Simulation summary

LC-ωPBE-D3(BJ)/SMD//B3LYP-D4 with no outer waters predicts that the substitution of H₃PO₄ for H₂O in aqueous [Zr(H₂PO₄)(OH)(H₂O)₆]²⁺ to form [Zr(H₂PO₄)₂(H₂O)₆]²⁺ (ligand, in any protonation state: phosphate) (remark: not checked against measurements, and ωB97M-V/SMD's mean absolute error on binding constants is 9.3 log units) has a log_10 K (25 °C) of 9.4.